Q: What does DFT-r2SCAN give for a (010)-oriented Sr₂N₂Cl surface (space group C2/c) (4.1 Å film)?
A: The specific surface energy is 0.75 J m⁻².

Task: estimate the WC result for the (10-10) surface of Pb5SnS4Se2 (space group P-3m1) (7.3 Å film).
Answer: ionisation energy 4.81 eV

Q: What does TASK give for a (100)-oriented RbNa₂AuO₂ surface (space group Pnnm) (11.2 Å film)?
A: The ionisation energy is 2.73 eV.

Q: What does DFT-r2SCAN give for a phosphorus-on-tellurium substitution (P_Te) in stannite Cu₂HgSnTe₄ (1 in 16)?
A: The lattice parameter along the a axis is 6.190 angstrom, the lattice parameter c is 12.34 angstrom, the ⟨d⟩ from the doped site to its 4 NNs is 2.373 angstrom and the relative change in volume per atom is -2.426 %.